tetragonal Ba₂ScTaO₆ [P4/mmm], under uniaxial strain of +1.5% in the [100] direction by SevenNet-l3i5 (machine-learned potential) → atomic volume 14.6 Å³ per atom
CaAl2HfO6 [P4/mmm] by r2SCAN → atomic volume 9.7 Å³ per atom